First-principles data

compound; space group; system; theory; remark; result
In2Ge; P21/m; -; PBEsol; -; calculated energy band gap 0.00 eV
NaTcO5As; Pna21; (210) surface; r2SCAN; -; γ_surf 0.67 J/m^2
Ru3P4; Pnma; -; r2SCAN+rVV10; -; volume per atom 14.5 Å3/atom
Fe2NiPdAl4; P4/mmm; -; r2SCAN+rVV10; -; ΔEf -0.49 eV per atom
CaAs2; C2/m; -; r2SCAN; -; ΔEf -0.81 eV per atom
murdochite-type Cu6PbO8; -; -; r2SCAN; -; "largest atomic magnetic moment 0.55 Bohr magnetons; net magnetization 0.00 T; energy by which FM order is favored over the best competing order -79 meV per magnetic atom"
MgSr3GeP4; P212121; -; r2SCAN; -; calculated Eg (direct) 0.80 eV
Tc2CrO2F7; C2/c; -; HSE06; -; magnetic moment 0.00 μB/atom
PdB; P1; -; r2SCAN; -; "E_hull (compound itself excluded from the hull) 73 meV per atom; cohesive energy (E_coh) 5.28 eV per atom; N(EF) 0.24 per eV per atom"
ZnSrO2; Pnma; -; r2SCAN+U; -; magnetic moment 0.00 μB/atom
Y5B; Cmcm; -; r2SCAN; -; ΔEf -0.13 eV per atom
AgCuC; P-3; -; r2SCAN; -; E_hull (compound itself excluded from the hull) 53 meV per atom
WTi2O7; P1; -; r2SCAN+rVV10; the magnetic order is undecided; magnetic moment 0.00 μB/atom
BaAg3P; I4/mmm; -; r2SCAN; -; magnetic moment 0.00 μB/atom
Ni2MnLa; R-3m; -; r2SCAN; -; "largest atomic magnetic moment 3.62 Bohr magnetons; net magnetization 0.00 T; magnitude of the spin polarization at the Fermi level 0.00 %; energy by which FM order is favored over the best competing order -120 meV per magnetic atom"
Cu4AlTe5; I-4; (121) surface; r2SCAN+rVV10; -; γ_surf 0.46 J/m^2
TiBiSiO5; Pna21; NM calculation; r2SCAN+U+rVV10; -; ΔEf -2.61 eV per atom
SbAs; C2/m; -; r2SCAN+rVV10; -; "E_hull (compound itself excluded from the hull) 31 meV per atom; N(EF) 0.07 per eV per atom"
Ga5Co2Mn; R-3m; -; r2SCAN; -; ΔEf -0.10 eV per atom
Be3WN4; Pmc21; -; r2SCAN; -; ΔEf -0.78 eV per atom
V3MnCu2S8; R-3m; -; r2SCAN+rVV10; -; ΔEf -0.98 eV per atom
Mo2InO6; C2/m; -; r2SCAN; -; ΔEf -2.02 eV per atom
Ge2RuO6; P-31m; -; r2SCAN; the magnetic order is undecided; magnetic moment 0.00 μB/atom
NiZnLa2S6; Pc; -; r2SCAN+rVV10; -; volume per atom 21.0 Å3/atom